Q: What does r2SCAN give for SrLaY2Ru in P4/mmm?
A: The states at the Fermi level per eV per atom of its element (Sr 4d) is 0.54, the states at the Fermi level per eV per atom of its element (La 5d) is 0.85, the states at the Fermi level per eV per atom of its element (La 4f) is 0.098, the states at the Fermi level per eV per atom of its element (Y 4d) is 0.57 and the states at the Fermi level per eV per atom of its element (Ru 4d) is 0.25.

Task: estimate the r2SCAN result for CuCd2GaS4 in Cm.
Answer: elastic constant (C46) -2.0 GPa

Q: What does r2SCAN give for Li2HfN2 in P-3m1?
A: The volume is 10 Å³ per atom.

Task: estimate the r2SCAN+rVV10 result for C15H20N2O in Cc.
Answer: electron density of states mass 6.5 m_e, effective density of conduction states at 300 K 4.2e+20 per cm³, distance to the next conduction band 0.00 eV, hole mass 37 m_e, hole density of states mass 14 m_e and effective density of valence states at 300 K 1.3e+21 per cm³

Task: estimate the r2SCAN result for Ti5VRh4 in P4/mmm.
Answer: nearest neighbours (Ti–Rh) 2.65 Å and nearest neighbours (Ti–V) 2.68 Å

Q: What does r2SCAN+rVV10 give for Bi2SbS4I in C2/m?
A: The field gradient Vzz (Bi) is 21.4 ×10²¹ V/m², the field gradient's asymmetry (Bi) is 0.72, the quadrupole coupling size (Bi) is 219 MHz, the highest NQR line (Bi) is 34.9 MHz, the field gradient Vzz (Sb) is -4.68 ×10²¹ V/m² and the field gradient's asymmetry (Sb) is 0.41.

Task: estimate the HSE06 result for ZrSiSb2 in Pm.
Answer: calculated band gap 0.0 eV

Task: estimate the r2SCAN result for Ta6V7 in R-3m.
Answer: absorption of a small sphere in water (400 to 700 nm) 9.8 μm²/μm³ and absorption of a small sphere in water (700 to 1350 nm) 3.2 μm²/μm³

Q: What does r2SCAN give for UCoGe in P6_3/mmc?
A: The field gradient Vzz (Co) is 9.09 ×10²¹ V/m², the field gradient's asymmetry (Co) is 0.00, the quadrupole coupling size (Co) is 92.3 MHz, the highest NQR line (Co) is 19.8 MHz, the field gradient Vzz (Ge) is 4.61 ×10²¹ V/m² and the field gradient's asymmetry (Ge) is 0.00.

Q: What does HSE06 give for V2O3F3 in P1?
A: The calculated band gap is 3.0 eV.

Task: estimate the r2SCAN result for LaY2Sc2 in P4/mbm.
Answer: interband ε2 (0.5 eV) 59, interband ε2 (0.75 eV) 29, interband ε2 (1 eV) 29, interband ε2 (1.25 eV) 32, interband ε2 (1.5 eV) 32 and interband ε2 (2 eV) 22

Task: estimate the r2SCAN+rVV10 result for Li3Sc2PuTe6 in C2/m.
Answer: net magnetic moment 0.0 μB per atom